Calculated properties

At the r2SCAN meta-GGA level, the Sr4RhO6 (11-20) surface (R-3c) (outermost layer 2 Sr, subsurface 2 O) shows a local moment on the rhodium atoms nearest the surface of 0.51 μ_B. At the r2SCAN with HSE06 band edges level, a Mg_i center in MgHf2O5 (Cmcm) (under the most favorable growth conditions for the defect) (remark: further charges may be stable) shows an E_form at the VBM (q = +2) of -8.12 eV, an E_form at the VBM (q = +1) of -2.71 eV and an E_form at the VBM (q = 0) of 2.65 eV. At the HSE06 hybrid DFT level, the (101) facet of sodium tetrachloropalladate(II) (Na2PdCl4) (P4/ncc) (outermost layer Cl, subsurface Cl, from the bulk band edges) shows an electron affinity (EA) of 4.40 eV. According to HSE06 hybrid DFT, the (001) surface of Sr2La2Cr3MoO12 (C2/m) (ending in half a plane of Cr over O, from the bulk band edges) has an electron affinity (EA) of 1.97 eV. According to r2SCAN meta-GGA, the CuZnF4 (110) surface (C2/c) (outermost layer F, subsurface a half layer of Cu and F) has an energy separation of unfilled surface states below the conduction-band bottom of 0.66 eV and a directionally averaged tensile surface stress of 0.5 N/m. According to HSE06 hybrid DFT, the (112) surface of HfTiO4 (I41/a) (ending in O over 2 O, from the bulk band edges) has an electron affinity (EA) of 2.93 eV. At the r2SCAN meta-GGA level, the Y2B5 (001) surface (P2_1/c) (outermost layer a half layer of Y, subsurface B) shows a surface relaxation Δz of the outer Y atoms (relative to the slab center, outward positive) of -0.07 Å. At the HSE06 hybrid DFT level, Ta on W's site in Ag2W2O7 (P-1) (site 2i at 0.23 0.79 0.05) (remark: further charges may be stable) shows a (1-/0) defect level above the top of the valence band of 0.42 eV and a (1-/0) defect level below the bottom of the conduction band of 2.44 eV. At the r2SCAN meta-GGA level, the Sc2Mg2CuAu2Zn (001) surface (P-4m2) (outermost layer a half layer of AuZn, subsurface ScMg) shows a work function φ of 4.06 eV. At the r2SCAN meta-GGA level, the Na2GeTeO6 (11-24) surface (P-31c) (outermost layer NaO, subsurface GeTeO4, from the bulk band edges) shows an electron affinity (EA) of 2.75 eV. According to r2SCAN+rVV10, TlAuSe6 (P-1) has a V/N of 28.4 Å³/atom. At the r2SCAN with HSE06 band edges level, Sr on Zn's site in Sr2ZnO3 (Pnma) (in the growth that favours it most) shows an E_form at the VBM (q = +1) of 1.29 eV and an E_form at the VBM (q = 0) of 1.88 eV.